First-principles data

harmonic transition-state theory on r2SCAN+rVV10//rev-vdW-DF2 gives the dissociation of Al(N(CH$_{3}$)$_{2}$)2(acac)* into Al(N(CH$_{3}$)$_{2}$)(acac)* and N(CH$_{3}$)$_{2}$* on Al/Ir-terminated IrAl(110) (acac: acetylacetonate) (remark: the same calculation in rev-vdW-DF2 missed its lab check on barriers) a log10 of the forward rate coefficient in s⁻¹ at 200 °C of 5.0, a log10 of the forward rate coefficient in s⁻¹ at 300 °C of 6.5, a log10 of the forward rate coefficient in s⁻¹ at 400 °C of 7.6, a 300 °C reverse rate constant per site at unit coverages, log10(k/s⁻¹) of 2.2 and a log10 of the fraction of gas-phase collisions with the surface that lead to reaction at 300 °C of 0.0.

PBEsol ΔSCF on r2SCAN geometries predicts that an O$_\text{i}$-Ge$_\text{Zr}$ pair in baddeleyite (ZrO$_{2}$) (charge +2, on the O site with 3 Zr at 2.05 to 2.16 Å, atom: O with 1 O at 1.49 Å and 3 Zr at 2.31 to 2.74 Å, part of the defect) (remark: such values missed their lab check) has an O 1s binding energy minus its site-averaged value in the defect-free lattice of 2.23 eV.

DFT-HSE06 gives the Ba$_\text{Hf}$ defect in monoclinic HfO$_{2}$ (net spin 1 μB at charge +1 and 0 μB at charge 0) (remark: the host also self-traps holes; such energies were too low in their lab check) an E$_{abs}$ for hole photoemission to the valence band from q = +1 (vertical) of 2.16 eV.

transition-state theory on HSE06-D3(BJ)//r2SCAN+rVV10 with a ωB97M-V cluster correction gives the etch step (*O)2Si(OH)2 + H2O(g) → (*O)Si(OH)3 + *OH (H2O breaking the Si-O back bond, with a neighbouring group of the surface as the proton's relay; once the site has reacted with 1 H2O) on OH-terminated amorphous SiO$_{2}$ (4.1 OH nm⁻²) (at the Si that starts bonded to O at 1.62, O at 1.63, O at 1.63 and O at 1.64 Å, whose 1.64 Å bond breaks, 1.45 nm² cell) (remark: r2SCAN+rVV10 missed its lab check on barriers; one patch of a glass that a learned potential made; one site of one small amorphous model; the surface is metastable, as it has a lower form) a log10 of the forward rate per vacant site (s⁻¹) from the gas at a reactant partial pressure of 1 Torr and 250 °C of -13.1, a log10 of the forward rate per vacant site (s⁻¹) from the gas at a reactant partial pressure of 1 Torr and 600 °C of -6.7, a log10(k/s⁻¹) for barrier crossing from the adsorbed state at 25 °C of -25.1, a log10(k/s⁻¹) for barrier crossing from the adsorbed state at 250 °C of -8.6 and a log10(k/s⁻¹) for barrier crossing from the adsorbed state at 600 °C of 0.1.

PBEsol ΔSCF on r2SCAN+rVV10 geometries predicts that a surface O atom (bonded to 2 La, and to Zr of the adsorbate; level with the adsorbate-free surface's top heavy atom) beside the adsorbed product of the step O-H* + ZrCp(NMe2)3 → O-Zr(C5H5)(NMe2)2* + HNMe2 on hexagonal La$_{2}$O$_{3}$(0001) hydroxylated to 10.0 OH groups/nm² (coverage 0.83 per nm²) (remark: its lab check passed, but had no case like this; one of several forms of this termination; the surface is metastable, as it has a lower form; the product may have lower forms; a little less sure, as it converged slowly) has an O 1s BE (vs. E$_{vac}$ of the adsorbate-free surface, one-point calibration to experiment) of 532.88 eV.

scalar-relativistic ωB97M-V gives a free pair of neutral argon and tungsten atoms (lowest electronic state found, relative to the separate atoms) (remark: not checked against measurements; lacks spin-orbit coupling, which matters here) an interaction energy at a separation of 1 Å of 143.3 eV, an interaction energy at a separation of 1.1 Å of 93.64 eV, an interaction energy at a separation of 1.2 Å of 62.53 eV, an interaction energy at a separation of 1.3 Å of 41.96 eV, an interaction energy at a separation of 1.4 Å of 28.17 eV and an interaction energy at a separation of 1.5 Å of 18.89 eV.

DFT-HSE06 gives V_O near the SiO$_{2}$/4H-SiC interface, polar (0001) and (000-1) faces (0.9 Å into the amorphous SiO2 from interface 1, the Si face, (0001), of 4H-SiC against SiO2, at a site bonded to 2 Si, Fermi level at the VBM of 4H-SiC, against O2 molecules) (remark: one site in one model; not checked against measurements) an E$_{form}$(q = +2) of 4.81 eV, an E$_{form}$(q = +1) of 5.75 eV and an E$_{form}$(q = 0) of 5.51 eV.

optB88-vdW//r2SCAN+rVV10 predicts that the reaction Ru(EtCp)2 → C14H17Ru* + H* (by C-H scission; Ru(EtCp)2 = bis(ethylcyclopentadienyl)ruthenium) at a full inhibitor layer of acetic acid (bound by AcOH → C2H3O2* + ½ H2; 7.6 per nm²) on bare Ru(0001) (1.57 nm² cell) (remark: not checked against measurements; from a constrained structure, not a true saddle; the inhibitors move aside, over an unknown barrier) has a saddle-point energy relative to the isolated reactants of 3.35 eV, an activation barrier relative to the adsorbed state of 3.98 eV and a shift of the transition-state energy by the inhibitor, inhibited less uninhibited surface, each at its best site of 5.02 eV.

DFT-PBEsol gives the close-packed steps (A and B in turn) on the (0001) surface of Ti (P63/mmc) (unreconstructed, one layer high, from the vicinal (01-14) surface with terraces 5.0 Å wide, mean of two alternating steps) a relaxation-induced lowering of the step energy E$_{step}$ per repeat unit along the edge of 5 meV, a number of extra broken bonds per step period relative to the terraces (3.41 Å cutoff) of 2, a step-edge repeat length of 2.90 Å and a height of the surface step of 2.30 Å.

PBE0-D3(BJ)//ωB97X-D3(BJ) predicts that the gas-phase dissociative ionization e⁻ + TeCl(SMe) → Te(SMe) + Cl⁺ + 2 e⁻ (remark: not checked against measurements) has a thermodynamic threshold energy at 0 K of 15.59 eV.

DFT (LDA) gives the polar Pca2₁ phase of Hf$_{0.5}$Zr$_{0.5}$O$_{2}$ with 6.25 cat.% Ca and 12.5 cat.% Nb (stress-free, one quasi-random Hf13Zr13Nb4Ca2O64 cell, uniform polarization reversal through the tetragonal structure) (remark: not checked against measurements; the tetragonal structure is no minimum here, so the path may pass by others) a ferroelectric switching energy barrier of 44.4 meV per formula unit, a relative energy of the reversed state (initial state = 0, dopants not redistributed) of -15.4 meV per formula unit and a spontaneous polarization P$_{s}$ (half the switched charge along c) of 56.7 μC/cm2.

DFT-r2SCAN predicts that a pair of P atoms, each substituting for Cu, in Cu (Fm$\bar{3}$m, No. 225) (108-site supercell, 3.11 Å apart, on lattice sites 2.53 Å apart, sharing 4 host neighbours) (remark: this method missed its lab check on indium's pairs in Cu and Ag) has a binding energy (positive for attraction) of -0.092 eV.